Calculated properties

As dangling bond backed by one each of Al, Ga and In, with an O atom added, near the interface of Al2O3 on As-terminated In0.5Ga0.5As(001), In0.5Ga0.5As side of interface 2 with Al2O3 (lower In0.5Ga0.5As(001) face, As-terminated), distance 0.8 Å by HISS (remark: one site in one model; the site was built around H, so may be tight; a lower structure may be missing; the passivant also bonds to other atoms; not checked against measurements) → binding energy Eb referenced to an isolated O atom, positive for a bound state, with the defect charge unchanged at -1 6.04 eV, binding energy with respect to free atomic oxygen for a Fermi level at the In0.5Ga0.5As conduction-band edge (positive means favourable) 6.04 eV
baddeleyite-type hafnium oxide, In_Hf–H_i complex, charge -1, spin 1/2, about C1 symmetry, nucleus: Hf with 7 O at 2.04 to 2.24 Å, 3.54 Å from the atom with the most spin by r2SCAN on HSE06 geometries (remark: hardly checked against measurements for such a metal; this charge is never the stable one; the orbital term is left out, and may be large; the isotropic part lacks core polarization) → ¹⁷⁷Hf Fermi contact hyperfine interaction 10.5 MHz, ¹⁷⁷Hf dipolar HFC A_dip (A∥ = A_iso + 2A_dip) -0.37 MHz
OH⁻-induced splitting of Ge(OH)3-OGe(OH)3 (GeO2 model cluster) at its Ge–O bond under aqueous conditions, extra explicit waters: 6, etchant: 1 M, mechanism: associative by LC-ωPBE-D3(BJ)/SMD//B3LYP-D4 (remark: this method missed its lab check) → Δ‡G at 25 °C (greatest increase from the reactants or any preceding local minimum) 19.3 kJ mol⁻¹, log10 k (Eyring, per bond, k in s⁻¹, 25 °C, 1 M etchant) 9.4
gaseous BBr3(thf), name: tribromo(tetrahydrofuran)boron by binary-encounter-Bethe (BEB) theory on G0W0 levels//ωB97X-D3(BJ) (remark: this method missed its lab check) → peak total electron-impact ionisation cross-section 27.4 Å²
hafnon (hafnium silicate), La_Hf–Si_Hf complex, charge -2, spin 1/2, about C1 symmetry, nucleus: Si with 3 O at 1.71 to 1.77 Å, part of the defect and with the most spin by DD-PBE0 on HSE06 geometries (remark: the isotropic part lacks core polarization) → ²⁹Si isotropic hyperfine coupling constant -2490 MHz, axial component b of the ²⁹Si hyperfine tensor (A∥ = a + 2b) -52.0 MHz
the reaction Ti(CH3)2(Cp)* → Ti(CH3)(Cp)* + CH3* on Si/Ti-terminated Ti5Si3(0001) by rev-vdW-DF2 (remark: this method puts whole depositions too far uphill; the program warned about an electronic state) → ΔrE for separately adsorbed species -0.91 eV
bixbyite indium oxide, N_O–Zn_In complex, charge +3, C1 symmetry, local vibrational mode: the 2nd highest of 3, an asymmetric O-N-O stretch by r2SCAN (remark: its lab check passed, but had no case like this) → mode frequency (harmonic) 946 cm-1, harmonic vibrational frequency with the defect's ¹⁴N replaced by ¹⁵N 926 cm-1
(101) surface of α-cristobalite SiO2 with 4.9 Q³ silanols per nm², reaction La-O-H* + Ti(OMe)4 → La-O-Ti(OMe)3* + MeOH (next cycle's ligand exchange; following O-H* + LaCp3 → O-La(C5H5)2* + CpH and then O-La(C5H5)2* + H2O → O-La(C5H5)(OH)* + CpH and then O-La(C5H5)(OH)* + H2O → O-La(OH)2* + CpH; the grafted La is bonded to two O and two OH of the surface), periodic cell with a 1.63 nm² cross section by HSE06-D3(BJ)//r2SCAN+rVV10 (remark: r2SCAN+rVV10 missed its lab check on barriers; the starting surface has a lower form) → activation energy Ea measured from the adsorbed state 0.74 eV, transition-state energy relative to the separated reactants -1.55 eV, back-reaction barrier from the surface-bound products 0.27 eV, overall energy barrier including desorption (largest rise from any state to a subsequent one) 1.08 eV
amorphous La2Si2O7 with one added In atom, net charge +1, mean of the cells by r2SCAN (remark: a learned potential made the glass) → Q_Bader(In) at the saddle point of the migration path 0.82 e, net spin moment at the transition state of migration 0.0 μ_B, nearest-neighbor distance of In at the transition state of migration 2.12 Å, distortion energy of the amorphous matrix at the saddle point for migration 3.44 eV
the gas-phase oxidative addition Rh(CH2CHCH2)(CO)2 + SiH4 → RhH(CH2CHCH2)(SiH3)(CO)2 by r2SCAN-D4//ωB97X-D3(BJ) (remark: the same calculation in ωB97M-V missed its lab check on transition metals' reaction enthalpies) → heat of reaction ΔH at 298 K -22.7 kJ mol⁻¹
ZnO (P63mc) with Mn on 2.78% of the Zn sites (1.2×10²¹ cm⁻³), periodic array of neutral dopants, at the undoped r2SCAN lattice, no spin-orbit coupling by LAK on r2SCAN geometries (remark: not checked against measurements) → calculated Ē(second-lowest majority-spin Mn d gap level) − E_VBM 0.86 eV, calculated bottom of the second-lowest majority-spin Mn d level in the gap (above the valence band edge) 0.77 eV, calculated top of the second-lowest majority-spin Mn d level in the gap (above the valence band edge) 0.95 eV, occupancy of the second-lowest-lying majority-spin Mn d gap state 100 %, share on Mn of the second-lowest majority-spin Mn d level in the gap 67 %
an isolated pair of neutral Os and Tl atoms, lowest electronic state found, relative to the separate atoms by scalar-relativistic LDA (remark: not checked against measurements; lacks spin-orbit coupling, which matters here) → pair interaction energy at an interatomic distance of 2 Å 1.115 eV, pair interaction energy at an interatomic distance of 2.2 Å -1.836 eV, pair interaction energy at an interatomic distance of 2.4 Å -2.918 eV
polar orthorhombic HfO2 doped with 6.25% La (cation-site basis) with both compensating (1.56%) and uncompensated (3.12%) vacancies on the O sites, 0 GPa, one Hf30La2O61 quasirandom supercell, spatially uniform +P to −P switching, cross-plane oxygen motion through Pbcm by LDA (remark: not checked against measurements; an electronic state is unsure; a structure wasn't relaxed in its final electronic state) → E_reversed − E_initial (dopants fixed in place) 7.4 meV per formula unit
oxygen vacancy with incorporated chlorine near the interface between amorphous ZrO2 and the amorphous Al2O3 beneath it, 0.1 Å deep in a-Al2O3, measured from interface 1 by HSE06 (remark: one site in one model; not checked against measurements) → binding energy Eb referenced to an isolated Cl atom, positive for a bound state, with the defect charge unchanged at +1 4.20 eV, binding energy Eb referenced to an isolated Cl atom, positive for a bound state, with the defect charge unchanged at 0 3.13 eV, binding energy Eb referenced to an isolated Cl atom, positive for a bound state, with the defect charge unchanged at -1 2.82 eV, Eb(Cl) at EF = EC of a-ZrO2 (vs. free Cl atom, Eb > 0 means bound) 2.82 eV
the reaction H2O* → OH* + H* on Rh(211) precovered with 1.7 hfac per nm², 1.78 nm² cell, hfac: hexafluoroacetylacetonate by RPBE//rev-vdW-DF2 (remark: not checked against measurements; the layer rearranges into a lower form than its reference; the layer has a lower arrangement that the search missed; the search may have missed a lower arrangement of the layer) → ΔrE for separately adsorbed species -0.10 eV
atomic F on the mixed Hf/N-terminated HfN(100) surface by rev-vdW-DF2 → d(F_ads–Hf_surf), shortest 1.96 Å
orthorhombic zirconium disilicide (ZrSi2) (Cmcm), Ar at a vacancy trap on the Zr sublattice by PBEsol on rescaled r2SCAN geometries (remark: not checked against measurements) → log10 of the vacancy concentration per host atom required to trap 50% of the Ar at 100 °C -48.8, log10 of the vacancy concentration per host atom required to trap 50% of the Ar at 400 °C -26.9, log10 of the vacancy concentration per host atom required to trap 50% of the Ar at 800 °C -16.8
SiH4(ads) → SiH3(ads) + H(ads) on Me-amd-precovered (3.1 nm⁻²) Ru(0001), 1.59 nm² cell, Me-amd: N,N'-dimethylacetamidinate by r2SCAN+rVV10//rev-vdW-DF2 (remark: the same calculation in rev-vdW-DF2 missed its lab check on clean surfaces' barriers; any barrier to entering the layer is left out) → transition-state energy relative to the gas-phase reactant -2.29 eV
β-PbF2(111) slab, reaction Pb(NH3)* + 2 F* → Pb vacancy + PbF2(NH3)(g) at a top Pb atom (originally bonded to 7 F), lateral cell area of 1.35 nm² by RPBE//r2SCAN+rVV10 (remark: not checked against measurements; the vacancy's form may be peculiar to r2SCAN+rVV10) → desorption energy of the volatile etch product 2.65 eV
gas-phase addition Mo((CH3)3CN)2Cl2 + H2O → Mo((CH3)3CNH)((CH3)3CN)(OH)Cl2 by transition-state theory with Eckart tunneling on r2SCAN-D4//ωB97X-D3(BJ) (remark: not checked against measurements; may be far slower at low pressure) → log10 of the high-pressure-limit rate constant (cm³ molecule⁻¹ s⁻¹) at 100 °C -18.9, log10 of the high-pressure-limit rate constant (cm³ molecule⁻¹ s⁻¹) at 200 °C -18.0, log10 of the high-pressure-limit rate constant (cm³ molecule⁻¹ s⁻¹) at 300 °C -17.3, log10 of the high-pressure-limit rate constant (cm³ molecule⁻¹ s⁻¹) at 400 °C -16.8
nitrogen on the oxygen site with added hydrogen near the interface of a-HfO2 on a-InGa3Zn2O8, 0.6 Å deep in a-InGa3Zn2O8, measured from interface 1 by r2SCAN (remark: one site in one model; a metastable level in HSE06; the glass itself may hold the carrier; the passivant doesn't stay bonded at the defect; includes a wider rearrangement of the stack; the same calculation in HSE06 missed its lab check) → (+3/+2) charge transition level above the VBM of amorphous InGa3Zn2O8 1.68 eV
cubic niobium (Nb) (Im-3m), point defect Cr_i by RPBE on r2SCAN geometries (remark: not checked against measurements) → E_sol(Cr) vs. bulk Cr 2.99 eV
Si(100)-(2×1):H (one H per dimer atom), reaction Si-H* + ZrI4 → Si-ZrI3* + HI (ligand exchange on a hydrogen-ended surface), periodic cell with a 1.18 nm² cross section by RPBE//r2SCAN+rVV10 (remark: not checked against measurements) → adsorption energy prior to reaction (negative values indicate binding) 0.36 eV, overall reaction energy ΔE (isolated reactants → isolated products) 1.83 eV, net energy change for adsorption plus surface reaction, starting from separated reactants and excluding product desorption 2.38 eV, ΔE for desorption of the volatile product -0.55 eV
IGZO (InGaZnO4), O recoil, layered structure with Ga/Zn ordering, lattice parameters b < a < c, bonded to 1 Ga and 3 In, 182-atom cell, 0 K, knock-on direction [-1 0.49 -0.37], 60° away from the nearest bond direction, path passing 0.8 Å from the Zn atom 3.7 Å ahead, one trajectory after a 20.6 eV recoil by RPBE on r2SCAN geometries (remark: not checked against measurements; may be off, as a trajectory didn't conserve energy well; may depend on the k-points and the cell's size) → trajectory's peak potential energy above that of the defect-free crystal 16.40 eV
amorphous In-Zn oxide (In:Zn = 1:3), Zn atom (with a share of the trapped electrons; neighbours O at 1.93 and 1.97 Å; nearest metal Zn at 2.37 Å; 1.53 Å from the defect) at an O vacancy with one H 3.2 Å away (charge -1; as H on metal; the missing O was bonded to 4 Zn; the metals nearest to the vacant site are Zn at 1.5 Å, Zn at 1.6 Å, Zn at 2.0 Å, Zn at 2.7 Å and Zn at 3.2 Å) by HSE06 on r2SCAN geometries (remark: such values missed their lab check; a learned potential made the glass; it may ionize in a larger cell; metals trap two of the electrons, and in HSE06 such forms are almost never as stable as charge +1) → C_Q(⁶⁷Zn) 45.7 MHz, asymmetry parameter η of the electric field gradient tensor 0.23
interstitial N2 in a-InGaZnO with In:Ga:Zn = 1:3:2, mean over near-void sites by DD-PBE0 + transition-state theory with r2SCAN prefactors (remark: a learned potential made the glass; not checked against measurements; a lower hop is often missed; one hop doesn't show how mobile it is) → log10 of the lowest-barrier hop's rate per second, charge 0, N2 moving to another site, at 100 °C -13.9, log10 of the lowest-barrier hop's rate per second, charge 0, N2 moving to another site, at 250 °C -6.3, log10 of the lowest-barrier hop's rate per second, charge 0, N2 moving to another site, at 400 °C -2.0
substrate-free Hf0.5Zr0.5O2 film 5 cation layers thick, cut parallel to the (101) plane of the tetragonal P42/nmc crystal, orientation given in the axes of a 3.6 × 3.6 × 5.2 Å cell, Hf planes alternating with Zr planes, 2 H2O per surface, in-plane cell area 45 Å² by r2SCAN on r2SCAN+rVV10 geometries (remark: the same calculation in r2SCAN+rVV10 missed its lab check; it may have no barrier to the lower form; only metastable) → E_surf (mean of both faces, relative to the crystal and free H2O at 0 K) 0.26 J/m^2
polar Pca2_1 ZrO2(001) slab between the Ti faces of two TiN(111) electrodes shorted together, 8 cation planes thick, rock-salt TiN strained to fit the film, abrupt single-domain model, polarization counted from cubic fluorite, with 1/2 O added and 1/2 H added for each outermost cation at its top interface, at the top electrode by spin-polarized r2SCAN+rVV10 on geometries relaxed without spin (remark: the same calculation in r2SCAN+rVV10 missed its lab check; a band edge is near the Fermi level in r2SCAN+rVV10, so carriers may spill into the film; electrons in the film probably pin an interface's barrier; includes any change in the interface's bonding) → ΔΦB for electrons (P away from electrode − P toward electrode) 0.14 eV
near-interface In vacancy at Al2O3 on In-terminated InP(001), 6.5 Å deep in InP, measured from interface 1 (upper cation-terminated (001) face of InP against Al2O3), 4 P neighbours by r2SCAN (remark: one site in one model; a metastable level in HSE06; the same calculation in HSE06 missed its lab check) → Et − Ev (-2/-3), InP 0.79 eV
4H-silicon carbide, Mg_Si–Si_C complex, 4H polytype, charge -1, C3v symmetry, local vibrational mode: the highest of 4, mostly of atoms other than the defect's Mg, 2-fold degenerate by PBEsol at r2SCAN's lattice (remark: may lie within the host's longitudinal optical band) → mode frequency (harmonic) 953 cm-1
wurtzite aluminum nitride, S_N–S_N complex, charge -1, spin 1/2, about Cs symmetry, nucleus: Al with 4 N at 1.88 to 1.91 Å, 3.27 Å from the atom with the most spin by HSE06 (remark: the isotropic part lacks core polarization) → principal ²⁷Al hyperfine coupling of smallest magnitude 34.9 MHz, intermediate-magnitude principal value of the ²⁷Al hyperfine tensor 35.0 MHz, largest-magnitude principal component of A(²⁷Al) 39.3 MHz
amorphous oxide with a metal composition of In:Ga:Zn = 4:1:1, O atom (bonded to 4 In; 2.58 Å from the defect) at an O vacancy holding one H (charge +1; as H on metal; the missing O was bonded to 4 In; nearest metals In at 2.1 Å, In at 2.2 Å, In at 2.3 Å, In at 2.8 Å and In at 3.8 Å) by LAK on r2SCAN geometries (remark: such values missed their lab check; a learned potential made the glass) → nuclear quadrupole coupling constant C_Q of ¹⁷O 0.90 MHz